Computed values

carbon tetraiodide (CI4) [Fdd2] | PBEsol+D3 | atomic volume 36.0 Å³/atom
Au2 In2 Sn1 [P3m1] | PET-OMAD-S (machine-learned potential) | elastic stiffness coefficient c11 69.02 GPa | elastic stiffness coefficient c12 73.58 GPa | elastic stiffness coefficient c13 50.21 GPa | elastic stiffness coefficient c33 61.93 GPa | elastic stiffness coefficient c44 8.32 GPa